We ran r2SCAN+D4 on α-Hg2MoO4 (space group C2/c) and found that its exfoliation energy E_exf (dispersion term omitted) is 24.4 meV/Å^2.
When a (101) slab of Pt₂Ge (space group I4/mmm) (slab: large) is calculated with RPBE, the adsorption energy of CO calculated with the RPBE functional is -1.16 eV.
We ran r2SCAN+rVV10 on neutral V_In in Bi₃InS₆ (space group P2₁/m) (at the In-rich extreme) and found that its defect formation energy is 4.27 eV.
When a (312̄) slab of Sc₄TiN₅ (space group C2/m) is calculated with RPBE, the RPBE molecular adsorption energy of H₂O is -0.36 eV.
When LaMnSbO₆ (space group P312) is calculated with HSE, the site magnetic moment (max.) is 2.62 μ_B, the saturation magnetization is 0.00 T and the energy change from FM to the most stable non-FM ordering is -2 meV per magnetic atom.
When a (101) slab of VSe₂I₂ (space group C2/m) is calculated with r2SCAN+D4, the surface energy per unit area is 0.17 J m-2.
We ran r²SCAN on Ba₂Al₇Si (space group P4̄m2) and found that its average volume per atom is 23.3 Å^3/atom.
We ran r²SCAN on TiFe₅ (space group F4̄3m) and found that its formation energy from the elements is -0.10 eV/atom.
When a (001) slab of Mg₈Sn (space group Cmcm) is calculated with r²SCAN, the surface energy per unit area is 0.52 J m-2.
When Fe₈Ir (space group I4/mmm) is calculated with r²SCAN, the ρ is 9.67 g cm⁻³, the energy relative to competing phases is 6 meV atom⁻¹, the E_coh is 5.02 eV/atom and the DOS at the Fermi level is 0.67 per eV per atom.
When BaP₂ (space group P2₁/c) is calculated with r²SCAN, the formation energy from the elements is -1.00 eV/atom.
When CuZn₃InS₅ (space group C222₁) is calculated with r²SCAN, the ρ is 4.40 g cm⁻³ and the E_coh is 3.38 eV/atom.